We ran SevenNet-0 (machine-learned potential) on HfZrN2 (P4/mmm) and found that its enthalpy of mixing ΔH_mix from the Fm-3m end members HfN and ZrN is -1.357 meV/atom.